- HgNiO₂ (R-3m, no. 166), temperature: 300: Boltzmann equation in PET-OMat, on a structure that the potential relaxed and DFT didn't share of the lattice thermal conductivity that is tunnelling between modes at 300 K by the Boltzmann equation in a learned potential 0.65 %, share of the heat-carrying phonons' scattering that is by four-phonon collisions at 300 K by the Boltzmann equation in a learned potential 7.4 %, free path beyond which half of the heat is carried at 300 K by the Boltzmann equation in a learned potential 69.1 nm, lattice thermal conductivity along a at 300 K by the Boltzmann equation in a learned potential 14.03 W/(m K), lattice thermal conductivity along b at 300 K by the Boltzmann equation in a learned potential 14.03 W/(m K), lattice thermal conductivity along c at 300 K by the Boltzmann equation in a learned potential 28.51 W/(m K)
- TiSn₃O₈ (Pc, no. 7), (140) slab: DFT-r2SCAN surface energy 1.28 J/m2
- half-Heusler LuPdSb, temperature: 300, bands: hse06, carriers: holes, doping: 19: strained cells' levels (r²SCAN, without spin-orbit coupling) holes' deformation potential 1.9 eV
- Li₂Ti₃Sb₃ (P6₃/mcm, no. 193): r²SCAN, from the Fermi surface mean plasma frequency 0.90 eV
- SrHf₂N₃ (P-3m1, no. 164): DFT-r2SCAN formation energy -1.72 eV/atom
- BaW₆Br₁₁Cl₃ (R3, no. 146): DFT-HSE06 theoretical least direct gap 4.01 eV, theoretical band gap with spin-orbit coupling 3.80 eV
- Ba₂Zn (I4/mmm, no. 139): rev-vdW-DF2 formation energy -0.18 eV/atom
- Al₄Ge₃O₁₂ (C2/m, no. 12): DFT-HSE06 net magnetic moment 0.00 μB/atom
- K₆LiCu₃Si₂As₆ (R32, no. 155): r²SCAN+rVV10 formation energy -0.47 eV/atom
- Ga₂Al₂Sb₃As (C2, no. 5), (101) slab: DFT-r2SCAN surface energy 0.62 J/m2
- Ge₅P₆ (C2/m, no. 12), (401) slab: DFT-r2SCAN (remark: may be polar) surface energy 0.25 J/m2
- BiMgVO₅ (P2₁/c, no. 14): DFT-HSE06 volume 14.0 Å³/atom
- BiAuTe (C2/c): r²SCAN+rVV10 density 10.39 g/cm³, energy above competing phases 30 meV/atom, cohesive energy 3.08 eV/atom
- GaAlO₃ (P6₃/mmc, no. 194): DFT-HSE06 net magnetic moment 0.00 μB/atom
- Sc₃AsSe₂ (C2/c, no. 15), spin-orbit: if heavy: DFT-r2SCAN resistivity at 300 K of a square wire 8 nm wide in r2SCAN, with any correction for spin-orbit coupling 40.4 μΩ cm
- zinc-blende CoN: DFT-r2SCAN volume 9.6 Å³/atom
- FeNiPtCu (Pmmm, no. 47): DFT-r2SCAN largest atomic moment 3.33 μB, magnetisation 1.03 T, size of the spin polarisation at Fermi level 62 %, lead of parallel spins over the best other order 15 meV per magnetic atom
- CsTeO3 (I4mm): DFT-r2SCAN formation energy -1.32 eV/atom
- ScAl₄Ti₅N₁₀ (P3m1, no. 156), spin-orbit: if heavy: r²SCAN with the coupling to phonons Sommerfeld coefficient γ in r2SCAN, with any correction for spin-orbit coupling 18.09 mJ/(mol K²)
- Ag₂HgGeSeS₃ (Cm, no. 8), (001) slab: DFT-r2SCAN (remark: may be polar) surface energy 0.87 J/m2
- ReTe₂ (P-1, no. 2): r²SCAN+rVV10 lattice thermal conductivity along a at 300 K by the Boltzmann equation in r2SCAN 22.66 W/(m K), lattice thermal conductivity along b at 300 K by the Boltzmann equation in r2SCAN 20.57 W/(m K), lattice thermal conductivity along c at 300 K by the Boltzmann equation in r2SCAN 3.90 W/(m K), free path beyond which half of the heat is carried at 300 K by the Boltzmann equation in r2SCAN 128.3 nm, mean lattice thermal conductivity with one isotope of each element at 300 K by the Boltzmann equation in r2SCAN 15.60 W/(m K), share of the heat-carrying phonons' scattering that is by four-phonon collisions at 300 K by the Boltzmann equation in r2SCAN 2.0 %
- LiHgGaTe3 (C2221), bands: hse06, direction: fastest, kelvin: 300, field: 100, length: 50: ensemble Monte Carlo (on r²SCAN's valleys corrected by HSE06) mean velocity of electrons over their first 50 nm at 100 kV/cm 2.32 10⁷ cm/s, electron mobility along the field by Monte Carlo 640 cm²/(V s)
- Ni₂(PO₄)F (P2₁/c, no. 14): DFT-r2SCAN formation energy -1.95 eV/atom
- TmHO (R-3m, no. 166): DFT-HSE06 (remark: 4f levels left out) theoretical least direct gap 5.02 eV, theoretical band gap with spin-orbit coupling 4.07 eV
- CaAlO(BO3) (Ccc2): HSEsol static dielectric constant 6.3
- TiP2O6S (Fdd2): DFT-HSE06 theoretical least direct gap 3.38 eV
- GaTaMoO₆ (P4₂nm, no. 102): DFT-r2SCAN bulk modulus 253 GPa
- ScW₄C₅ (P6₃/mmc, no. 194), (10-10) slab: DFT-r2SCAN surface energy 3.15 J/m2
- ZrNbN (P4/nmm, no. 129): DFT-r2SCAN volume 14.2 Å³/atom
- BaGa₂Al₂ (I4/mmm, no. 139), (103) slab: DFT-r2SCAN surface energy 0.76 J/m2
- NaCaSnCl5 (Cm): the Bethe-Salpeter equation (on r²SCAN's bands) binding energy of the lowest singlet exciton by the Bethe-Salpeter equation 0.868 eV, height of the first bright exciton above the lowest singlet 0.000 meV, separation of the lowest singlet from the first that isn't dark 0.000 meV, total oscillator strength of the first bright exciton 3.01 per nm³, best-polarised oscillator strength of the first bright exciton 9.0 per nm³, height of the lowest singlet exciton above the lowest triplet 361.6 meV
- Sr₃CaY₂MgSn₅O₁₈ (P2₁/m, no. 11), (10-1) slab: DFT-r2SCAN ionization energy 6.46 eV